DFT results

HfTiN in No. 65, (100)-oriented surface, 10.4 Å thick layer; RPBE; density of states within about 0.2 eV of the Fermi level: 0.639 states/eV per atom
PdIr in No. 166; r2SCAN meta-GGA; density of states within about 0.2 eV of the Fermi level: 1.163 states/eV per atom; mean Fermi velocity: 4.247 10⁵ m/s